DFT results

Within PBE0-D3(BJ)//ωB97X-D3(BJ), the reactant complex (RC) for the ligand-exchange reaction GeCl3CH3 + Al(CH3)3 → GeCl2(CH3)2 + Al(CH3)2Cl in the gas phase (spin multiplicity 1) (remark: not checked against measurements) is found to have an enthalpy at 298 K relative to the separated reactants of -28.1 kJ/mol. Within PBE0-D3(BJ)//ωB97X-D3(BJ), the reactant complex (RC) for Al(CH3)2Cl + (CH3)3CNH2 → Al((CH3)3CNH)(CH3)2 + HCl (protolysis, gas phase) (spin multiplicity 1) (remark: not checked against measurements) is found to have an enthalpy at 298 K relative to the separated reactants of -130.1 kJ/mol. Within r2SCAN-D4//ωB97X-D3(BJ), an intermediate formed when TaH(CH3)2Cl2 undergoes gas-phase ligand exchange with BH3 to yield TaH2(CH3)Cl2 and BH2CH3 (2S+1 = 1, both reactant-side and product-side bonds present) (remark: not checked against measurements) is found to have an enthalpy at 298 K relative to the separated reactants of -158.4 kJ/mol. the reactant complex of the gas-phase ligand exchange Ru(acac)2(CO)2 + AlH3 → RuH(acac)(CO)2 + AlH2(acac) (singlet; acac: acetylacetonate) was studied in PBE0-D3(BJ)//ωB97X-D3(BJ) (remark: not checked against measurements), where its enthalpy at 298 K relative to the separated reactants equals -97.1 kJ/mol. Within PBE0-D3(BJ)//ωB97X-D3(BJ), the reactant complex of the gas-phase protolysis MoCp2Cl2 + CH3OH → Mo(CH3O)CpCl2 + CpH (spin multiplicity 1) (remark: not checked against measurements) is found to have an enthalpy at 298 K relative to the separated reactants of -40.6 kJ/mol. Within PBE0-D3(BJ)//ωB97X-D3(BJ), the reactant complex of the gas-phase protolysis Ru(MeCp)2 + HCOOH → Ru(HCOO)(MeCp) + MeCpH (singlet; MeCpH: 1-methylcyclopentadiene) (remark: not checked against measurements) is found to have an enthalpy at 298 K relative to the separated reactants of -31.2 kJ/mol. an intermediate of the gas-phase ligand exchange CoCp2 + Al(CH3)3 → Co(CH3)Cp + Al(CH3)2Cp (doublet (S = 1/2), with the breaking bond not yet broken and the forming bond already formed) was studied in ωB97M-V//ωB97X-D3(BJ) (remark: not checked against measurements), where its enthalpy at 298 K relative to the separated reactants equals 18.5 kJ/mol. the reactant complex of the gas-phase abstraction TiCpCl3 + SiCl3 → TiCpCl2 + SiCl4 (doublet state) was studied in r2SCAN-D4//ωB97X-D3(BJ) (remark: not checked against measurements), where its enthalpy at 298 K relative to the separated reactants equals -17.4 kJ/mol.